* H₃PO₄-aided aqueous reaction of water with the SiBN model cluster SiF₃-NHBH₂ that breaks the Si–N bond, 1 M etchant, 3 more waters treated explicitly, associative channel: ωB97M-V/SMD//B3LYP-D4 (remark: this method missed its lab check) ΔE_elec of TS4 (Si–N cleavage) vs. separated reactants -35.2 kJ/mol, Eel(product complex) − Eel(separated reactants) -73.8 kJ/mol
* OH⁻-mediated scission of the Si–Sb bond in SiF₃–SbH₂ in water (Si:Sb cluster model), 1 M etchant, 3 more waters treated explicitly, associative channel: ωB97M-V/SMD//B3LYP-D4 (remark: this method missed its lab check) electronic energy of the fourth saddle point (hydrogen transfer) measured from the separated-reactant limit -85.4 kJ/mol, Eel(product complex) − Eel(separated reactants) -216.8 kJ/mol